CsLi₂I₂Cl (Cmcm) by r2SCAN+rVV10 => mean Bader basin volume (Cs) 41.6 Å³, mean Bader basin volume (Li) 3.8 Å³, mean Bader basin volume (I) 57.2 Å³, mean Bader basin volume (Cl) 38.9 Å³
AgIn₃ (R3̄m) by r2SCAN => unscreened plasma energy of free electrons 8.08 eV, least unscreened plasma energy over polarisations 6.28 eV, lowest plasmon 10.44 eV, plasmonic quality −ε1/ε2 at 633 nm 1.1, sunlight absorbed by an opaque piece 15 %, daylight through a 10 nm film 13 %